When Cs2K2BeAs2 (R-3m) is calculated with DFT-r2SCAN, the lowest ω_opt(Γ) (< 0 if imaginary) is 29.91 cm-1, the average κL at 300 K is 0.589 W/m·K, the κph(300 K) perpendicular to the c axis is 0.652 W/m·K, the c-axis lattice thermal conductivity at 300 K is 0.465 W/m·K and the average lattice thermal conductivity of the isotopically pure crystal at 300 K is 0.590 W/m·K.
When Mo3Rh2Co (P-6m2) (at 8 GPa) is calculated with DFT-r2SCAN, the lowest ω_opt(Γ) (< 0 if imaginary) is 70.46 cm-1.
We ran DFT-PBEsol on AuMg4 (I4/mmm) and found that its lowest ω_opt(Γ) (< 0 if imaginary) is 85.92 cm-1.
We ran vdW-DF3-opt1 on YFCl2 (P6_3/mmc) (on the lattice of YFBr2) and found that its lowest ω_opt(Γ) (< 0 if imaginary) is 12.34 cm-1.
We ran HSE12s on TaAs (I4_1md) and found that its lowest ω_opt(Γ) (< 0 if imaginary) is 129.6 cm-1.
We ran HSE06+D3(BJ) on skippenite (Bi2Se2Te) (+3.6% shear strain between [1-100] and [11-20]) and found that its lowest ω_opt(Γ) (< 0 if imaginary) is 44.56 cm-1.
We ran PET-OMat-S (machine-learned potential) on Pb2SnSTe2 (P3m1) and found that its lowest ω_opt(Γ) (< 0 if imaginary) is 14.64 cm-1.
When famatinite Cu3SbS4 (I-42m) is calculated with AM05, the lowest ω_opt(Γ) (< 0 if imaginary) is 77.48 cm-1.
When Na2LiRhH6 (P-3m1) (+0.8% biaxial strain in the (0001) plane) is calculated with DFT-r2SCAN, the lowest ω_opt(Γ) (< 0 if imaginary) is 131.0 cm-1.
We ran PET-OMat-S (machine-learned potential) on TaNb2VC4 (P3m1) and found that its lowest ω_opt(Γ) (< 0 if imaginary) is 107.7 cm-1.
We ran SevenNet-l3i5+D3(BJ) (machine-learned potential) on NaAcSbH (P-6m2) (+2% uniaxial strain along [0001]) and found that its lowest ω_opt(Γ) (< 0 if imaginary) is 24.32 cm-1.
We ran DFT-r2SCAN on 2H-SiC (P6_3mc) (+0.8% uniaxial strain along [1-100]) and found that its lowest ω_opt(Γ) (< 0 if imaginary) is 270.7 cm-1, its average κL at 300 K is 443.7 W/m·K, its κph(300 K) perpendicular to the c axis is 466.0 W/m·K, its c-axis lattice thermal conductivity at 300 K is 399.1 W/m·K and its average lattice thermal conductivity of the isotopically pure crystal at 300 K is 499.0 W/m·K. In the lab, unstrained SiC (4H, P63mc) shows a thermal conductivity of 345 W/(m K) (single crystal, along c, 300 K, semi-insulating). In the lab, unstrained SiC (hexagonal (4H/6H)) shows a thermal conductivity of 500 W/(m K). In the lab, unstrained SiC (α, P63mc) shows a thermal conductivity of 490 W/(m K) (in the basal plane).
We ran SevenNet-l3i5 (machine-learned potential) on β-Sn (I41/amd) (+1% uniaxial strain along [100]) and found that its lowest ω_opt(Γ) (< 0 if imaginary) is 42.99 cm-1.
We ran DFT-r2SCAN on BaZnOTe (P3m1) and found that its lowest ω_opt(Γ) (< 0 if imaginary) is 68.62 cm-1, its average κL at 300 K is 3.511 W/m·K, its κph(300 K) perpendicular to the c axis is 4.082 W/m·K, its c-axis lattice thermal conductivity at 300 K is 2.369 W/m·K and its average lattice thermal conductivity of the isotopically pure crystal at 300 K is 3.545 W/m·K.
When ZnN6 (P2_1/c) (+1.5% uniaxial strain along [010]) is calculated with rVV10, the lowest ω_opt(Γ) (< 0 if imaginary) is 29.37 cm-1.
When NbS2IBr (P-1) is calculated with HSE06+D3, the lowest ω_opt(Γ) (< 0 if imaginary) is 60.08 cm-1.
We ran DFT-HSE06 on Co2AlSi (Fm-3m) (+0.8% biaxial strain in the (110) plane) and found that its lowest ω_opt(Γ) (< 0 if imaginary) is 247.3 cm-1.
When Al2PSb (Cm) is calculated with DFT-r2SCAN, the lowest ω_opt(Γ) (< 0 if imaginary) is 61.09 cm-1.
When MgLu2IrO6 (R-3) (on the lattice of MgLu2CoO6) is calculated with DFT-PBEsol, the lowest ω_opt(Γ) (< 0 if imaginary) is -54.82 cm-1.
We ran DFT-PBEsol on Pb3SnS4 (C2/m) and found that its lowest ω_opt(Γ) (< 0 if imaginary) is 49.05 cm-1.
When Ca2TiGeO6 (Fm-3m) is calculated with PET-OMat-S (machine-learned potential), the lowest ω_opt(Γ) (< 0 if imaginary) is -188.3 cm-1.
We ran DFT-r2SCAN on WMoPt2 (P4/mmm) (on the lattice of WMoRh2) and found that its lowest ω_opt(Γ) (< 0 if imaginary) is 107.1 cm-1.
We ran HSE06+D3 on SnCl3 (C2/m) (at 2 GPa) (remark: doubtful: the cells may differ in a second way, such as a distortion that only some of them made, so their differences needn't come from the stated change) and found that its lowest ω_opt(Γ) (< 0 if imaginary) is 38.17 cm-1.
We ran DFT-PBEsol on Mg2Cd2STe3 (Cm) (-2.4% biaxial strain in the (001) plane) and found that its lowest ω_opt(Γ) (< 0 if imaginary) is 28.06 cm-1.
We ran DFT-PBEsol on MgZn5Te6 (P3m1) (-1.6% biaxial strain in the (10-10) plane) and found that its lowest ω_opt(Γ) (< 0 if imaginary) is 21.08 cm-1.
When CaGeO3 perovskite (Pnma) (+1% uniaxial strain along [001]) is calculated with DFT-r2SCAN, the lowest ω_opt(Γ) (< 0 if imaginary) is 147.5 cm-1, the average high-frequency dielectric constant is 4.091 and the polarization-averaged long-wavelength refractive index is 2.023.
When TiV2O4 (Imma) is calculated with DFT-HSE06, the lowest ω_opt(Γ) (< 0 if imaginary) is 177.7 cm-1.
When Mg2Zn3Se5 (R3m) is calculated with DFT-PBEsol, the lowest ω_opt(Γ) (< 0 if imaginary) is 33.45 cm-1, the average high-frequency dielectric constant is 6.272, the average κL at 300 K is 10.46 W/m·K, the κph(300 K) perpendicular to the c axis is 11.71 W/m·K, the average lattice thermal conductivity of the isotopically pure crystal at 300 K is 10.99 W/m·K and the polarization-averaged long-wavelength refractive index is 2.505.
We ran DFT-r2SCAN on Sr3Al2As3P (C2) (-2.4% uniaxial strain along [100]) and found that its lowest ω_opt(Γ) (< 0 if imaginary) is 57.98 cm-1.
We ran DFT-PBEsol on Cd3Zn2S5 (I-4m2) and found that its lowest ω_opt(Γ) (< 0 if imaginary) is 44.18 cm-1, its average κL at 300 K is 10.21 W/m·K, its κph(300 K) perpendicular to the c axis is 11.20 W/m·K and its average lattice thermal conductivity of the isotopically pure crystal at 300 K is 10.72 W/m·K.
When NaZn2AlTe4 (I-42m) is calculated with HISS, the lowest ω_opt(Γ) (< 0 if imaginary) is 45.60 cm-1.
We ran DFT-r2SCAN on Cd3ZnSeTe3 (Cm) and found that its lowest ω_opt(Γ) (< 0 if imaginary) is 30.63 cm-1.